Within MACE-MPA-0 (machine-learned potential), ordered Hg₀.₄Zn₀.₆S₀.₄Te₀.₆ in No. 160 is found to have a lowest zone-centre optic mode frequency (negative when imaginary) of 19.76 cm-1.
U₂Zr in No. 191 was studied in DFT (PBEsol), where its lowest zone-centre optic mode frequency (negative when imaginary) equals 107.1 cm-1.
ordered Mg₂TeI₁.₅Br₀.₅ in No. 8 was studied in PET-OMat-S+D3(BJ) (machine-learned potential), where its lowest zone-centre optic mode frequency (negative when imaginary) equals 49.17 cm-1.
Within DFT (PBEsol), rutile ZnF₂ in No. 136 is found to have a lowest zone-centre optic mode frequency (negative when imaginary) of 61.54 cm-1.
Within MACE-MPA-0 (machine-learned potential), Ti2VW3 in P4/mmm is found to have a lowest zone-centre optic mode frequency (negative when imaginary) of 62.57 cm-1.
Mg₂In₆N in No. 225 was studied in HSE06 hybrid DFT, where its lowest zone-centre optic mode frequency (negative when imaginary) equals 13.80 cm-1.
Within SevenNet-l3i5 (machine-learned potential), ScBiSe₃ in No. 11 is found to have a lowest zone-centre optic mode frequency (negative when imaginary) of 35.69 cm-1.
ordered In₀.₅Ga₀.₂₅Al₀.₂₅Sb in No. 38 was studied in DFT (PBEsol), where its lowest zone-centre optic mode frequency (negative when imaginary) equals 33.07 cm-1.
Within PET-MAD-S 1.6 (machine-learned potential), Zr3TiC2Ga2 in P3m1 is found to have a lowest zone-centre optic mode frequency (negative when imaginary) of 74.05 cm-1.
Within DFT (PBEsol), MgLa3N in Pmmm is found to have a lowest zone-centre optic mode frequency (negative when imaginary) of 68.36 cm-1.
L10 FeNi₂Ga was studied in DFT (PBEsol), where its lowest zone-centre optic mode frequency (negative when imaginary) equals 193.4 cm-1.
ordered ZnS₀.₂Te₀.₈ in No. 82 was studied in SevenNet-0 (machine-learned potential), where its lowest zone-centre optic mode frequency (negative when imaginary) equals 52.44 cm-1.